Computed values

orthorhombic TiNiAl [Imma], (112) surface plane by DFT (r2SCAN) => work function φ 4.36 eV
Co2Sn13 [P-1], (100) surface, no spin by DFT (r2SCAN) => work function φ 4.25 eV
ThCr2Si2-type LaIr2Si2, (103) surface plane by r2SCAN+rVV10 => work function φ 3.90 eV
orthorhombic Co2NiSn3 [Cmmm], (221) surface plane by DFT (r2SCAN) => work function φ 4.49 eV
rhombohedral ScZr2N2 [R-3m], (01-15) surface plane by r2SCAN+rVV10 => work function φ 3.18 eV
LaOs [P63/mmc], (21-30) surface by DFT-LDA => work function φ 3.02 eV
Cr2C [Pnnm], (111) surface by DFT (r2SCAN) => work function φ 4.70 eV
orthorhombic GeTe3 [Pmm2], (010) surface plane by r2SCAN+rVV10 => work function φ 4.42 eV
tetragonal ordered PdHg0.75Cd0.25 [I4/mmm], (001) surface plane by DFT (r2SCAN) => work function φ 4.20 eV
Cu2Te [C2/m], (001) surface by DFT-LDA => work function φ 4.41 eV
tetragonal LaCuSb2 [P4/nmm], (111) surface plane by DFT (r2SCAN) => work function φ 3.76 eV
tetragonal IrCu2Zn [P4/mmm], (212) surface plane by DFT (r2SCAN) => work function φ 4.67 eV
cubic Mo3Zn [Pm-3n], (210) surface plane by DFT (r2SCAN) => work function φ 4.44 eV
hexagonal Ti3SnN2 [P63/mmc], (10-12) surface plane by DFT (r2SCAN) => work function φ 3.50 eV
Ta2NiRh2Ir3 [P-4m2], (112) surface, no spin by DFT (r2SCAN) => work function φ 5.19 eV
hexagonal Ta4CN3 [P63/mmc], (10-10) surface plane by DFT (r2SCAN) => work function φ 4.86 eV
CoNiSi2 [P21], (100) surface, no spin by DFT (r2SCAN) => work function φ 4.82 eV
LaIr2InN [Cmcm], (010) surface by DFT (r2SCAN) => work function φ 4.03 eV
monoclinic TaAs2 [C2/m], (111) surface plane by DFT (r2SCAN) => work function φ 4.94 eV
orthorhombic MgCuZn [Imma], (110) surface plane by DFT (r2SCAN) => work function φ 3.95 eV
cubic ScMg3 [Pm-3m], (211) surface plane by DFT (r2SCAN) => work function φ 3.50 eV
cubic NiZn3 [Pm-3m], (111) surface plane, NSP calculation by DFT (r2SCAN) => work function φ 4.73 eV
orthorhombic ScPdSi [Pnma], (112) surface plane by DFT (r2SCAN) => work function φ 4.04 eV
Sc2FeRu2Al [Cmcm], (010) surface by DFT (r2SCAN) => work function φ 3.65 eV
tetragonal Pt2ZnAl [P4/mmm], (001) surface plane by r2SCAN+rVV10 => work function φ 4.22 eV
m-Ni4B3, (110) surface plane, NSP calculation by DFT (r2SCAN) => work function φ 4.99 eV
trigonal TaNb2Re3 [P-3m1], (01-12) surface plane by DFT (r2SCAN) => work function φ 4.69 eV
Ni5Te3 [Pmmn], (102) surface, no spin by DFT (r2SCAN) => work function φ 4.43 eV
trigonal Ti4Be2C5 [P-3m1], (0001) surface plane by DFT (r2SCAN) => work function φ 3.99 eV
LiTiPt2 [Fm-3m], (111) surface by DFT (PBEsol) => work function φ 3.87 eV
Mg5InBi4 [P-3m1], (01-12) surface by r2SCAN+rVV10 => work function φ 3.85 eV
CuSiP2 [I-42d], (110) surface by DFT (r2SCAN) => work function φ 5.35 eV